{"compound": "MgNi2Ga", "space_group": "P4/mmm", "system": "(110) surface, 4.1 Å film", "method": "PBEsol+DMFT", "largest lasting moment of a d shell in the paramagnet [μB]": 0.076, "largest instantaneous moment of a d shell [μB]": 0.939, "mass enhancement of the quasiparticles": 1.316}
{"compound": "Ca2AsH", "space_group": "P4/nmm", "method": "SCAN+rVV10", "mean electron mass [electron masses]": 0.58}
{"compound": "CsAcTe2 (11-20) surface", "space_group": "R-3m", "system": "d_slab = 9.7 Å", "method": "HSE06", "ionization potential [eV]": 4.70}
{"compound": "Co2Si", "space_group": "Pnma", "system": "iron replacing silicon, site fraction 1/8", "method": "r²SCAN", "density of states within about 0.4 eV of the Fermi level [states/eV per atom]": 0.712, "spin polarisation near the Fermi level [%]": -34.17, "net spin moment of the cell [μB]": 17, "largest spin moment on one atom [μB]": 2.973}
{"compound": "CdZn5SeTe5", "space_group": "P3m1", "system": "neutral selenium antisite on the tellurium site (site 3 of 5), supercell size: 36 atoms, reference: pure elements", "method": "HSE06", "remark": "doubtful: it includes the strain energy of another functional's geometry", "defect formation energy [eV]": -0.42}
{"compound": "Pt2ZnGe2 (0001) surface", "space_group": "P-3m1", "system": "d_slab = 10.3 Å", "method": "HISS", "remark": "doubtful: it includes the strain energy of another functional's geometry", "surface energy [J/m²]": 0.67}
{"compound": "Co2N", "space_group": "Pnnm", "system": "(100) surface, 8.4 Å film", "method": "r²SCAN", "calculated band gap [eV]": 0.00}
{"compound": "HfZrSn2Se8", "space_group": "P3m1", "system": "sulfur replacing selenium (site 7 of 8), site fraction 1/32", "method": "HISS", "calculated widest gap near the Fermi level [eV]": 1.395, "calculated gap between filled and empty levels [eV]": 1.395}
{"compound": "LiAgSO4", "space_group": "I-4", "method": "MACE-MPA-0 (machine-learned potential)", "shear modulus (Hill average) [GPa]": 10.44, "Young's modulus (Hill average) [GPa]": 28.82, "elastic constant C11 [GPa]": 55.55, "elastic constant C12 [GPa]": 31.42, "elastic constant C13 [GPa]": 34.79, "elastic constant C33 [GPa]": 48.74}
{"compound": "Bi3Te2S", "space_group": "P-3m1", "system": "Br substituting for S, 1 in 6", "method": "r²SCAN+rVV10", "lattice constant a [Å]": 4.371, "lattice constant c [Å]": 23.66, "mean distance from the doped site to its 3 nearest neighbours [Å]": 3.086, "change in volume per atom [%]": 1.653}
{"compound": "FrCdI3 (001) surface", "space_group": "C2/m", "system": "d_slab = 12.2 Å", "method": "HSE03", "ionization potential [eV]": 6.52}
{"compound": "CoAl5", "space_group": "P-3m1", "system": "Pb substituting for Al (site 2 of 3), 1 in 20", "method": "r²SCAN", "density of states within about 0.4 eV of the Fermi level [states/eV per atom]": 0.445, "spin polarisation near the Fermi level [%]": -15.79, "net spin moment of the cell [μB]": 3.398, "largest spin moment on one atom [μB]": 1.136}
{"compound": "Pb4SnS4Se", "space_group": "C2", "system": "aluminum replacing tin, site fraction 1/5", "method": "r²SCAN", "remark": "doubtful: the cells may differ in a second way, such as a distortion that only some of them made, so their differences needn't come from the stated change", "change in volume per atom [%]": 0.071}
{"compound": "CrPdAs", "space_group": "Pnma", "system": "(001) surface, 15.1 Å film", "method": "GGA-PBEsol", "remark": "doubtful: the result may have an error that comes from the set-up or the analysis", "largest spin moment on one atom [μB]": 3.118}
{"compound": "MgPdCuO4", "space_group": "Imma", "system": "neutral vacant copper site, supercell size: 28 atoms, reference: pure elements", "method": "r²SCAN", "remark": "doubtful", "defect formation energy [eV]": 2.70}
{"compound": "CaPtP", "space_group": "Pmc21", "system": "(110) surface, 11.5 Å film", "method": "TM", "electron affinity [eV]": 3.50}
{"compound": "MgCu4P2", "system": "(001)-cut slab, ≈9-Å-thick layer with the outermost Mg substituted by Hg, indices in the ordered crystal's lattice basis", "method": "r²SCAN", "work function [eV]": 4.74}
{"compound": "LaNi3Zn2", "system": "(110) film, about 12 Å thick (on the ordered crystal's own axes), with Co for the outermost Ni", "method": "r²SCAN", "net moment [μB per atom]": 0.15}
{"compound": "Ta3Ru", "space_group": "P4/mmm", "system": "Ag substituting for Ru, 1 in 8", "method": "r²SCAN", "density of states within about 0.4 eV of the Fermi level [states/eV per atom]": 0.551}
{"compound": "Ta2S3", "space_group": "P6322", "system": "Nb substituting for Ta (site 1 of 3), 1 in 24", "method": "r²SCAN", "density of states within about 0.4 eV of the Fermi level [states/eV per atom]": 0.447}
{"compound": "BaRh2P2", "space_group": "I4/mmm", "system": "neutral rhodium antisite on the phosphorus site, 25-atom supercell", "method": "optB86b-vdW", "density of states within about 0.4 eV of the Fermi level [states/eV per atom]": 0.433}
{"compound": "Be3HgTe3S", "space_group": "R3m", "method": "GGA-PBEsol", "mean electron mass [electron masses]": 0.14}
{"compound": "La2Ir4CuGa3", "space_group": "P-4m2", "system": "neutral Ir vacancy (site 2 of 3), 30-atom cell, from the pure elements", "method": "r²SCAN+D3(BJ)-ATM", "defect formation energy [eV]": 1.51}
{"compound": "TaPdTe2", "space_group": "P2_1/c", "system": "2D sheet, 2-layer slab", "method": "vdW-DF3-opt2", "work function [eV]": 4.58}
{"compound": "MnAl (100) surface", "space_group": "Pmma", "system": "d_slab = 21.3 Å", "method": "GGA-PBEsol", "work function [eV]": 4.70}
{"compound": "RbTlCdSe2 (010) surface", "space_group": "C2/m", "system": "d_slab = 4.4 Å", "method": "HSE06", "ionization potential [eV]": 4.31}
{"compound": "Mg2PtSn (110) surface", "space_group": "P4/mmm", "system": "d_slab = 8.9 Å", "method": "r²SCAN", "remark": "doubtful", "density of states within about 0.2 eV of the Fermi level [states/eV per atom]": 0.390}
{"compound": "BaAu2GaAl", "space_group": "I-4m2", "method": "r²SCAN+D3(BJ)-ATM+SOC", "volume [Å³ per atom]": 22.6}
{"compound": "Hf2MoPd (110) surface", "space_group": "P4/mmm", "system": "d_slab = 9.3 Å", "method": "r²SCAN", "density of states within about 0.2 eV of the Fermi level [states/eV per atom]": 0.976}
{"compound": "BaVS3", "space_group": "Cmc21", "system": "(010) surface, 11.4 Å film", "method": "GGA-PBEsol", "density of states within about 0.2 eV of the Fermi level [states/eV per atom]": 0.641, "spin polarisation near the Fermi level [%]": 68.80, "largest spin moment on one atom [μB]": 0.671}
{"compound": "Sr2Zn2Sb2O", "space_group": "P6_3/mmc", "system": "indium replacing zinc, site fraction 1/12", "method": "GGA-PBEsol", "substitution energy [eV]": 1.14}
{"compound": "Ca8PtIn2", "space_group": "C2/m", "method": "GGA-PBEsol", "volume [Å³ per atom]": 30.4}